Simulation summary

## C, B on a lattice site in a sheet, biaxially strained in plane by +3.2%, doped at 1 in 32
SevenNet-l3i5 (machine-learned potential) results
ΔE_sub: 0.0 eV